Calculated properties

Q: What does r2SCAN+rVV10 give for the (110) surface of Ni₃Ta₂ (P4/nmm) (8.9 Å slab)?
A: The density of electronic states g(E) within roughly 0.2 eV on either side of the Fermi level is 0.573 states/eV per atom.